Simulation summary

| Crystal | Symmetry | Case | Theory | Electronic density of states near the Fermi level (within about 0.4 eV) [states/eV per atom] |
|---|---|---|---|---|
| intermetallic Mg3Ag4Al | No. 166 | neutral vacant Ag site (Va_Ag) (14-fold site), 32-atom cell | SOGGA | 0.286 |
| LiLaGe2 (lithium lanthanum germanide) | No. 62 | - | HISS | 0.196 |